We ran MS-PBEl on a thin (001)-oriented layer of MgScNi (about 8 Å thick (on the ordered crystal's own axes), with Zn for the outermost Mg) and found that its theoretical bandgap energy is 0.0 eV.

We ran HSE06 on Hf substituting for Y in YAG (Y3Al5O12) in Ia-3d (1 in 12) (remark: doubtful: two programs disagree under PBEsol) and found that its substitutional energy is 2.7 eV.

When the (100) face of potassium cyanamide (K2CN2) in C2/m (10.9 Å film) is calculated with r2SCAN, the surface energy γ is 0.5 J m-2.

We ran r2SCAN on a neutral Te-on-Se antisite in Cd4MnSe4Te in I-4 (30-atom cell) and found that its net spin magnetic moment per cell is 15 μB and its maximum atom-resolved spin moment is 4.441 μB.